Compound & Space group & Case & Functional & Remark & Result & measured \\
\hline
Sc2GeTe & P63/mmc & (11-20) surface, 4.0 Å film & MS-PBEl & - & computed band gap 0.5 eV & - \\
TiSi$_{3}$C$_{4}$ & #156 & Ta$_{\mathrm{Ti}}$ center (site 2 of 2), 25% Ta substitution & DFT-LDA & - & computed gap between filled and empty levels 0.000 eV & - \\
Mn$_{3}$Al$_{9}$Si & #194 & Mo$_{\mathrm{Mn}}$ center, 1/6 substitution & DFT-LDA & doubtful: it includes the strain energy of another functional's geometry & substitution energy 0.5 eV & - \\
LaRhIn2 & Cmcm & (001) surface, 11.9 Å film & r2SCAN meta-GGA & - & surface energy 1.2 J/m² & - \\
W$_{2}$Rh$_{9}$Ga & #123 & - & BEEF-vdW & - & density of states within about 0.4 eV of the Fermi level 0.712 states/eV per atom & - \\
TiCoAl2 & R-3m & (11-20) surface, 8.3 Å film & PET-OMat-S (machine-learned potential) & - & surface energy 1.5 J/m² & - \\
HfSnS$_{2}$Te$_{2}$ & #156 & Bi$_{\mathrm{Te}}$ center (site 4 of 4), 1/12 substitution & SCAN+rVV10 & - & density of states within about 0.4 eV of the Fermi level 0.331 states/eV per atom & - \\
PdF$_{3}$ & #150 & - & DFT (PBEsol) & - & density of states within about 0.4 eV of the Fermi level 0.441 states/eV per atom & - \\
K2ThF6 & P-62m & neutral K vacancy, 27-atom cell & DFT (PBEsol) & - & net spin moment of the cell 1 μB; largest spin moment on one atom 0.122 μB & - \\
NbFeB$_{4}$ & #191 & - & HISS & - & density of states within about 0.4 eV of the Fermi level 0.213 states/eV per atom & - \\
stannite Cu$_{2}$HgSiTe$_{4}$ & #121 & S$_{\mathrm{Te}}$ center, 1/16 substitution & r2SCAN meta-GGA & - & substitution energy -0.4 eV & - \\
PbSeO4 & P21/c & (001) surface, 10.5 Å film & HISS+SOC & - & ionization potential 9.1 eV & - \\
ZrBrCl & - & sheet & DFT (PBEsol) & doubtful & electron affinity 3.1 eV & - \\
orthorhombic MoO$_{3}$ & - & Fe$_{\mathrm{Mo}}$ center, 25% Fe substitution & r2SCAN+rVV10 & - & net spin moment of the cell 2 μB; largest spin moment on one atom 1.379 μB & - \\
(001)-oriented LaCuGe$_{2}$ surface & #63 & 6.3 Å thin film & DFT (PBEsol) & - & computed band gap 0.0 eV & - \\
(010)-oriented Ca$_{6}$AgGa$_{5}$ surface & #65 & 23.0 Å thin film & DFT (PBEsol) & - & surface energy 0.8 J/m² & - \\
NiCu & #194 & V$_{\mathrm{Cu}}^{0}$ center, 36 atoms per supercell & BEEF-vdW & - & density of states within about 0.4 eV of the Fermi level 1.211 states/eV per atom & - \\
IrN$_{2}$ & #14 & Pt$_{\mathrm{Ir}}$ center, 1/12 substitution & r2SCAN+rVV10 & doubtful: it includes the strain energy of another functional's geometry & substitution energy 1.0 eV & - \\
(110)-oriented TaNbMoMn surface & #99 & 6.6 Å thin film & HSE06 hybrid DFT & doubtful: the cells may be in different spin or electronic states, so their differences needn't come from the stated change & density of states within about 0.2 eV of the Fermi level 0.631 states/eV per atom & - \\
(100)-oriented LaCN$_{2}$F surface & #63 & 3.8 Å thin film & DFT (PBEsol) & - & surface energy 0.4 J/m² & - \\
Pt4In & - & (100) film, about 9 Å thick ({310} on the underlying cubic axes) & DFT (PBEsol) & - & lattice constant a 4.033 Å; lattice constant b 6.267 Å; mean distance to the nearest neighbour 2.687 Å; height between the outermost atoms 8.170 Å & - \\
YHOS & P21/m & - & HSE06 hybrid DFT & - & volume 15 Å³ per atom & - \\
tetradymite-type Bi2Te2Se & R-3m & Ge substituting for Te, 1 in 14 & r2SCAN+D3(BJ)-ATM & - & computed widest gap near the Fermi level 0.274 eV; computed gap between filled and empty levels 0.210 eV & undoped Bi2Te2Se (R-3m): band gap 0.3 eV \\
AmCl$_{3}$ & #176 & - & LDA+U & - & net magnetic moment 1.5 μB per atom & - \\